1. BaBiO6SrV (R3, No. 146): TASK (remark: doubtful) me* 3.59 m0
2. β-beryllium nitride: LDA (remark: without LO-TO splitting) highest optical phonon frequency at Γ 1134 1/cm
3. B2GaP3 (P3m1, No. 156), +1.6% biaxial strain in the (0001) plane, other dimensions held: LDA (remark: doubtful: the gap is so narrow that the bands may be crossed or inverted) calculated Eg (direct) 1.179 eV
4. AgAuTe2 (P3m1): GGA-PBEsol calculated band gap 0.00 eV
5. Cd4In6O12Te (I-43m, No. 217): GGA-PBEsol incompressibility 75 GPa
6. C3W2Zr2 (Imm2, No. 44): LDA calculated band gap 0.00 eV
7. Al2CoY (Cmcm, No. 63), +1% uniaxial strain along [100]: r²SCAN lattice constant a 4.043 Å, cell length b 10.12 Å, unit-cell edge length c 6.923 Å, crystallographic density Dx 4.732 g cm⁻³, mean nearest-neighbour distance 2.528 Å, d_min(Al–first shell) 2.450 Å
8. Ge2Si4Ti2V (C222, No. 21): HSE calculated band gap 0.00 eV
9. Cs2PdH4 (P42/mnm): optB88-vdW average volume per atom 23.5 Å³/atom
10. HfNiSi3Zr (Amm2, No. 38): GGA-PBEsol incompressibility 133 GPa
11. ScInGaN3 (P3m1): LDA calculated band gap 1.39 eV
12. Cs2HIRb2Te (Imm2, No. 44): HSE enthalpy of formation -1.02 eV per atom
13. GeP6Si2Zn3 (C2, No. 5): GGA-PBEsol enthalpy of formation -0.25 eV per atom
14. GaRhS (Pmn21, No. 31), +2% uniaxial strain along [010]: HISS calculated band gap 1.04 eV
15. MgS (magnesium sulfide) (P4/nmm, No. 129): r2SCAN+D3(BJ) calculated band gap 3.17 eV
16. In2Ga3P3As2 (R3m), +1.5% biaxial strain in the (11-20) plane: r²SCAN energy relative to the unstrained structure 5.003 meV per atom, half-trace of the in-plane stress tensor (compression negative) 2.242 GPa
17. MgPt2Ni (Cmmm), +4.5% shear strain between [010] and [100]: AM05 total magnetic moment per atom 0.00 μ_B/atom
18. IrNaTe2 (P63/mmc, No. 194): DSH calculated band gap 1.10 eV
19. C2SeSnZr4 (P-6m2, No. 187): MACE-MPA-0 (machine-learned potential) (remark: without LO-TO splitting) highest optical phonon frequency at Γ 467 1/cm
20. Br4Li2Mg (Cmmm, No. 65): HSE calculated Eg (direct) 5.830 eV
21. F4OSe3Y4 (I4mm, No. 107): r²SCAN average volume per atom 17.6 Å³/atom
22. Hf2ZrSnSe8 (P3m1): r2SCAN+D3(BJ)-ATM harmonic mean of the directional hole effective masses 0.303 m0
23. Cs5FH4 (C2/m, No. 12): HISS (remark: doubtful) harmonic mean of the directional hole effective masses 1.271 m0
24. Ga2Ge2STe (P2/m, No. 10): rVV10 crystallographic density Dx 4.678 g cm⁻³, mean nearest-neighbour distance 2.479 Å, lattice constant a 6.889 Å, cell length b 4.027 Å, unit-cell edge length c 11.73 Å, conventional unit cell angle β 104.2 deg